Computed values

TiSi$_{3}$O$_{8}$ (C2/m) / PBE / unit-cell edge length a 8.632 Å / b 5.560 Å / c-axis lattice parameter 4.341 Å
GaAl$_{3}$P$_{3}$As (Pmm2), mercury atom occupying a gallium lattice site, 1 of 4 replaced / PBE / unit-cell edge length a 3.958 Å / b 3.926 Å / c-axis lattice parameter 11.21 Å / ⟨d$_{NN}$⟩ (dopant site, 4-fold coordination) 2.550 Å / per-atom volume change ΔV/V$_{0}$ 1.262 %